First-principles data

At the r²SCAN level, Li₁₂PuN₆ (space group No. 148) shows a hole eff. mass (ab plane) of 49 m_0 and a hole effective mass along c of 23 m_0.